formula; symmetry; case; theory; remark; surface energy [J m-2]
(10-10) Sc2HfB6 surface; P6/mmm, No. 191; film 18.8 angstroms in thickness; mBEEF; doubtful: it includes the strain energy of another functional's geometry; 3.06
(11-20) Cd2Zn3Se5 surface; R3m, No. 160; film 8.2 angstroms in thickness; r2SCAN meta-GGA; -; 0.34
(001) LaBiO4 surface; C2/c, No. 15; film 10.3 angstroms in thickness; MACE-MPA-0 (machine-learned potential); -; 0.79
(100) Nb6NiCu surface; I4/mmm, No. 139; film 11.6 angstroms in thickness; r2SCAN meta-GGA; -; 2.23
(11-20) HgIn4P4S surface; R3m, No. 160; film 8.3 angstroms in thickness; HSE06 hybrid DFT; -; 0.56
(10-10) GdLa2O3 surface; P-3m1, No. 164; film 9.2 angstroms in thickness; DFT (PBEsol); -; 1.31
(100) Ba3Ge4 surface; Immm, No. 71; film 8.5 angstroms in thickness; r2SCAN meta-GGA; -; 0.43
CaPt3Si; I4mm; (100) surface, 4.0 Å film; DFT (PBEsol); -; 1.47
(110) Cs2TlMnCl6 surface; Fm-3m, No. 225; film 11.2 angstroms in thickness; PET-OMat-S (machine-learned potential); -; 0.12
(010) InAl2B2As5 surface; Cm, No. 8; film 7.5 angstroms in thickness; r²SCAN+SOC; doubtful: it includes the strain energy of another functional's geometry; 0.66
YbTl3; Pm-3m; (111) surface, 8.2 Å film; SevenNet-l3i5 (machine-learned potential); -; 0.28
(100) Ag2Al surface; C2/c, No. 15; film 7.1 angstroms in thickness; BEEF-vdW; doubtful: it includes the strain energy of another functional's geometry; 0.96
AgS2; Pa-3; (001) surface, 6.1 Å film; DFT (PBEsol); -; 0.32
(110) Pd5CuIn4 surface; P4/mmm, No. 123; film 4.5 angstroms in thickness; r2SCAN meta-GGA; -; 0.98
(110) Fe2Pd3Au surface; P4/mmm, No. 123; film 7.7 angstroms in thickness; DFT (PBEsol); -; 1.90
(311) WRh3 surface; Pm-3m, No. 221; film 10.4 angstroms in thickness; vdW-DF3-opt2; doubtful: it includes the strain energy of another functional's geometry; 3.05
NbV2; P63/mmc; (10-10) surface, 4.4 Å film; HSE12s; doubtful: it includes the strain energy of another functional's geometry; 2.97
La2CoCuO6; R-3; (11-20) surface, 5.5 Å film; r2SCAN meta-GGA; -; 0.89
(010) RhZn2Ga surface; P2_1/m, No. 11; film 8.3 angstroms in thickness; r2SCAN meta-GGA; -; 1.27
(001) KTcO3 surface; P2_1/m, No. 11; film 6.5 angstroms in thickness; DFT (PBEsol); -; 0.13
CdHg4SSe4; Imm2; (010) surface, 6.5 Å film; PET-OMat-S (machine-learned potential); -; 0.18
(110) Ti4Co5Ag surface; P4/mmm, No. 123; film 8.4 angstroms in thickness; BEEF-vdW; doubtful: it includes the strain energy of another functional's geometry; 1.86
(0001) YbAl2Ge2 surface; P-3m1, No. 164; film 20.2 angstroms in thickness; r²SCAN+SOC; -; 0.90
Sc3Hf4Zr4; Immm; (001) surface, 17.4 Å film; PET-OMat-S (machine-learned potential); -; 1.71